| Compound | System | Method | Remark | ΔΔE_ads vs. clean surface (positive = weaker binding) [eV] |
|---|---|---|---|---|
| N adatom on Ru(0001) with a preadsorbed N,N′-dimethylacetamidinate coverage of 3.1 nm⁻² | 1.59 nm² cell, Me-amd: N,N'-dimethylacetamidinate | RPBE//rev-vdW-DF2 | the same calculation in rev-vdW-DF2 missed its lab check on clean surfaces; the clean surface's cell may differ in width | 0.21 |
| CH3 on (111)-oriented rhodium with a preadsorbed MeCp density of 1.9 × 10¹⁴ cm⁻² | simulation cell of 1.57 nm² in the surface plane | r2SCAN+rVV10//rev-vdW-DF2 | the same calculation in rev-vdW-DF2 missed its lab check on clean surfaces; the slab's lower magnetic state isn't used; the clean surface's cell may differ in width | 0.23 |
| I adatom on Ir(111) with a preadsorbed N,N′-dimethylacetamidinate coverage of 2.5 nm⁻² | 1.61 nm² cell, Me-amd: N,N'-dimethylacetamidinate | optB88-vdW//rev-vdW-DF2 | the same calculation in rev-vdW-DF2 missed its lab check on clean surfaces; the clean surface's cell may differ in width | 0.09 |